Calculated properties

Calculations on aqueous [Sn(C2H8N2)(OH)]⁺ (distorted trigonal pyramidal, singlet, ligand bound by 2 amine N; ligand, in any protonation state: ethylenediamine) with ωB97M-V/SMD//B3LYP-D4 with no outer waters yield a HOMO eigenvalue of -9.200 eV, a lowest unoccupied MO energy (orbital may be spatially diffuse) of 0.740 eV, a solvation energy ΔE_solv in implicit solvent of -280.2 kJ mol⁻¹ and an electric dipole moment with respect to the center of mass of 6.21 D.
With RPBE, we obtain for the Ta_Ti substitutional defect at the (131) twin boundary in C54-type TiSi2 (1 solute atom per 0.73 nm², axes chosen with a < b < c) (remark: not checked against measurements) an E_seg,min (from a substitutional site in bulk TiSi2, negative if bound) of 0.06 eV.
With LAK on r²SCAN geometries, we obtain for an In atom (neighbours O at 2.08, 2.12, 2.14, 2.17 and 2.26 Å; nearest metal Zn at 2.92 Å; 2.4 Å from the defect) at an O vacancy (charge +2; the missing O was bonded to 4 In; nearest metals In at 2.1 Å, In at 2.4 Å, In at 2.4 Å, In at 2.7 Å and In at 3.6 Å) in amorphous In-Ga-Zn-O (In:Ga:Zn = 10:1:1) (remark: such values missed their lab check, which had only other elements; a learned potential made the glass) a ¹¹⁵In NQCC (C_Q) of -239 MHz and an electric field gradient asymmetry parameter of 0.29.
Calculations on one additional H atom incorporated in an amorphous Ta50Si20N30 matrix (in one cell, at the highest saddle of the easiest endless path, with nearby atoms Si 1.53, Ta 2.23, Ta 2.41 Å away) with DFT-r2SCAN (remark: a learned potential made the glass) yield a QTAIM charge on H of -0.63 e, an approximate partial volume of H of 2.4 Å3 and a displacement of the most displaced host atom (N) of 0.22 Å.
Calculations on V_In with 2 added H near the a-HfO2/a-In2O3 interface (3.0 Å into the a-In2O3 from interface 1) with DFT-HSE06 (remark: one site in one model; a metastable level; the glass itself may hold the carrier; includes a wider rearrangement of the stack; this method missed its lab check) yield a trap energy E_T − E_V for the +3/+2 transition, with respect to the a-In2O3 valence band of 1.66 eV, a trap energy E_T − E_V for the +2/+1 transition, with respect to the a-In2O3 valence band of 0.03 eV and a trap energy E_T − E_V for the 0/-1 transition, with respect to the a-In2O3 valence band of 1.10 eV.
With DFT-r2SCAN, we obtain for an O atom (bonded to 1 Ga and 2 Zn; 3.66 Å from the defect) at an O vacancy holding one H (charge -1; as H on metal; the missing O was bonded to 1 Ga and 3 Zn; nearest metals Zn at 1.5 Å, Ga at 1.7 Å, Zn at 2.0 Å, Zn at 2.3 Å and Ga at 3.4 Å) in amorphous In-Ga-Zn-O (In:Ga:Zn = 1:3:6) (remark: such values missed their lab check; a learned potential made the glass; metals trap two of the electrons, and in HSE06 such forms are almost never as stable as charge +1) an electric quadrupole coupling constant C_Q of the O-17 nucleus of 4.38 MHz and an electric field gradient asymmetry parameter of 0.76.
With PBEsol at r²SCAN's lattice, we obtain for Sr on Hf's site next to interstitial H in HfO2 (Pca21) (charge -1, C1 symmetry, local vibrational mode: the 2nd highest of 3, a bend or wag of H across its bond to O) (remark: the structure may be metastable in r2SCAN) a harmonic frequency of 928 cm-1.
Calculations on the gas-phase protolysis TaCp(CO)4 + HCOOH → Ta(HCOO)(CO)4 + CpH with ωB97M-V//ωB97X-D3(BJ) (remark: this method missed its lab check on activation energies) yield an enthalpy of activation at 298 K (singlet pathway, from separated reactants) of 154.2 kJ mol⁻¹.
With PBE0-D4//rev-vdW-DF2, we obtain for the sublimation 1/2 Ga2(C5H12N3)2(NMe2)4(s) → GaC9H24N5(g) (C5H12N3 has SMILES CN(C)C(=[N-])N(C)C) (ordered model of a disordered molecular solid, space group P-1, 2 formula units in the primitive cell, assumed isostructural with the aluminum analog) (remark: the same calculation in rev-vdW-DF2 missed its lab check on differences between like compounds) an E_sub (no ZPE or thermal corrections) of 176.7 kJ mol⁻¹ and a sublimation enthalpy at 298 K, estimated as the static lattice energy magnitude minus 2RT of 171.8 kJ mol⁻¹.
Calculations on Nb_3 cluster on monolayer WS2 (most stable cluster geometry obtained, surface reaction not included) with DFT-PBEsol (remark: the same calculation in r2SCAN+rVV10 missed its lab check; the intact adatom is only metastable; a cluster changed between flat and heaped in this method) yield an average adatom–adatom binding energy per atom of the cluster, isolated-adatom reference (positive = attractive) of 2.11 eV and a dissociation energy for loss of one atom as an isolated adatom of 3.45 eV.
With G0W0@ωB97X-D3(BJ)//ωB97X-D3(BJ), we obtain for gaseous MoO2Cl(OH) (name: chloro(hydroxo)dioxomolybdenum) (remark: not checked against measurements) an electron binding energy of occupied level 7, numbered downward from the highest with degenerate levels taken together of 14.2 eV, an electron binding energy of occupied level 8, numbered downward from the highest with degenerate levels taken together of 14.9 eV, an electron binding energy of occupied level 9, numbered downward from the highest with degenerate levels taken together of 15.3 eV, an electron binding energy of occupied level 10, numbered downward from the highest with degenerate levels taken together of 18.5 eV, an electron binding energy of occupied level 11, numbered downward from the highest with degenerate levels taken together of 25.0 eV and an electron binding energy of occupied level 12, numbered downward from the highest with degenerate levels taken together of 28.8 eV.
With HSE06 on r²SCAN geometries, we obtain for BP (F-43m) with C on 3.12% of the B sites (1.3×10²¹ cm⁻³) (periodic array of neutral dopants, at the undoped r2SCAN lattice, no spin-orbit coupling) (remark: not checked against measurements) a n/N_D of 1 and a computed band gap E_g of the undoped host of 1.963 eV.
Calculations on oxygen at an interstitial site near the junction of orthorhombic-phase HfO2(100) and amorphous SiO2 (on the a-SiO2 side, 4.8 Å from interface 1, bonds to Si: 2 at charge 0, 2 at charge -2) with DFT-HSE06 (remark: one site in one model; the defect moves or rebonds away from this site; its depth differs with its charge; this method missed its lab check) yield an isotropic 17O hyperfine splitting constant of the atom bearing the most spin density, in the -1 charge state of -45.9 MHz.
With ωB97M-V with measured sublimation enthalpies and rev-vdW-DF2's formation energy of the solid, we obtain for the reaction 2 Al(CH3CH(CH2)CH3)3(g) + Cu(acac)2(g) → CuAl2(s) + 3/2 CH3CHCHC(CH3)O(g) + 6 CH3C(CH2)CH3(g) + 5/2 CO(g) + 4 H2(g) (acac: acetylacetonate) (remark: this method missed its lab check) a ΔH_r at 298 K of 5.85 eV.
Calculations on an O vacancy holding one H in amorphous Sn-Zn oxide (Sn:Zn = 1:1) (charge 0, with H bonded to Sn at 1.78 Å, Sn at 2.11 Å, and 2.51 Å from the nearest O) with DFT-r2SCAN (remark: a learned potential made the glass) yield a Bader charge of the hydrogen atom of -0.38 e.
Calculations on H_i in a-In-Ga-Zn-O (In:Ga:Zn = 3:2:1) (sample #8 (174 atoms), Fermi level at the CBM, relative to ½H2) with DFT-HSE06 (remark: a learned potential made the glass; not checked against measurements; includes a lasting rearrangement of the glass) yield an E_form at the most stable site (OH beside 2 trapped e⁻, q = -1) of 0.04 eV.